At the r²SCAN+U level, F6NaV [Fm-3m, No. 225] shows a net magnetization of 0.00 μ_B/atom.

According to r2SCAN, CTc3U [Pm-3m, No. 221] (remark: the magnetic order is undecided) has a net magnetization of 0.02 μ_B/atom.

At the r2SCAN level, I2Ra2S [P-3m1, No. 164] shows an atomic volume of 47.8 A^3/atom.

According to PBE, Al2Nb4SiTi [I4/mcm, No. 140] has a formation energy of -0.41 eV per atom.